First-principles data

orthorhombic Ti3WO8 (space group Immm) was studied in HSE06, where its enthalpy of formation equals -2.8 eV per atom.
tetragonal SiTe3 (space group P4/mmm) was studied in LDA, where its enthalpy of formation equals 0.2 eV per atom.
Within PBEsol, orthorhombic lead carbonate (space group Pmmn) is found to have an enthalpy of formation of -1.4 eV per atom. Experiment gives PbCO3 (orthorhombic, Pnma) a formation enthalpy of -699.1 kJ/mol, or -1.449 eV/atom (298 K).
Within PBEsol, Ca2NiCu3Ga4 (space group P-4m2) is found to have an enthalpy of formation of -0.4 eV per atom.
tetragonal Nb3C2 (space group P4/mbm) was studied in OFR2, where its enthalpy of formation equals -0.3 eV per atom.
hexagonal Sc2PtPdGa2 (space group P-6m2) was studied in SevenNet-l3i5 (machine-learned potential), where its enthalpy of formation equals -0.9 eV per atom.
Sn2HfCl8 (space group C2/m) was studied in r²SCAN+rVV10 (remark: doubtful: it includes the strain energy of another functional's geometry), where its enthalpy of formation equals -1.6 eV per atom.
monoclinic Zr4Pt4SiGe3 (space group Pm) was studied in PET-OMAD-S (machine-learned potential), where its enthalpy of formation equals -1.1 eV per atom.
Within PBEsol, rhombohedral GaAl6N4As3 (space group R3m) is found to have an enthalpy of formation of -0.5 eV per atom.
Within PBEsol, Zr2MnFeIr2Al2 (space group P-4m2) is found to have an enthalpy of formation of -0.6 eV per atom.
orthorhombic Pb3CdS4 (space group Imma) was studied in HSE06 (remark: doubtful: it includes the strain energy of another functional's geometry), where its enthalpy of formation equals -0.5 eV per atom.
tetragonal Ru3Ni (space group P4/mmm) was studied in PET-OMat-S (machine-learned potential), where its enthalpy of formation equals 0.1 eV per atom.
Within PBEsol, orthorhombic Ag2HgSiS4 (space group Pmn21) is found to have an enthalpy of formation of -0.4 eV per atom.
Cr3Si-type Ti3Pt was studied in LAK, where its enthalpy of formation equals -0.7 eV per atom.
Within PBEsol, orthorhombic Co5Ga3 (space group Cmmm) is found to have an enthalpy of formation of -0.2 eV per atom.
tetragonal CuZnHgBS4 (space group I-4) was studied in HSE06, where its enthalpy of formation equals -0.5 eV per atom.
hexagonal tungsten carbide was studied in BLYP, where its enthalpy of formation equals -0.2 eV per atom. Measurements on it find a formation enthalpy of -9.1 kcal/mol (hexagonal).
trigonal Hf2TeSe6 (space group P-31m) was studied in rev-vdW-DF2, where its enthalpy of formation equals -0.9 eV per atom.
Within WC, tetragonal LaCoBi2 (space group P4/nmm) (remark: doubtful: it includes the strain energy of another functional's geometry) is found to have an enthalpy of formation of -0.4 eV per atom.
LuScC3N6 (space group R3) was studied in MACE-MPA-0 (machine-learned potential), where its enthalpy of formation equals -0.8 eV per atom.
Within HSE06, monoclinic ordered GeSe0.25Te0.75 (space group Cm) is found to have an enthalpy of formation of -0.1 eV per atom.
Within PBEsol, monoclinic Ge2ZrSnO6 (space group Pm) is found to have an enthalpy of formation of -2.0 eV per atom.
Within r²SCAN, tetragonal Cs2RbFeF6 (space group I4/m) (remark: doubtful: it includes the strain energy of another functional's geometry) is found to have an enthalpy of formation of -2.9 eV per atom.
Within rVV10, monoclinic Ge2H8NO2P (space group P21/c) (remark: doubtful: it relaxed to a cell whose proportions differ from the given one's by over 8%) is found to have an enthalpy of formation of -0.4 eV per atom.